Compound & Case & Functional & Remark & E^f at EF of the metal electrode, vs. O₂ molecules [eV] \\
\hline
interstitial O in a stack of monoclinic HfO2(001) between Ti3AlC(001) electrodes & 4.7 Å from the electrode's outer plane at interface 1, in the monoclinic HfO2, 7.5×10¹³ per cm² & r²SCAN & one site in one model; the defect moves or rebonds away from this site; includes a wider rearrangement of the stack; far spins add noise; only one void was searched; not checked against measurements & -5.60 \\